Simulation summary

PBEsol on HSE06 geometries predicts that Ni on B's site in BN (F-43m) (charge +1, spin 1, about Cs symmetry, nucleus: B with 4 N at 1.55 to 1.57 Å, 2.58 Å from the atom with the most spin) has an isotropic ¹¹B hyperfine coupling a of -2.96 MHz, an axial ¹¹B hyperfine coupling b (A∥ = a + 2b) of 1.03 MHz, a quadrupole coupling eQVzz/h of ¹¹B of -0.28 MHz and a net spin on the atom (in its Voronoi cell) of 0.001 electrons.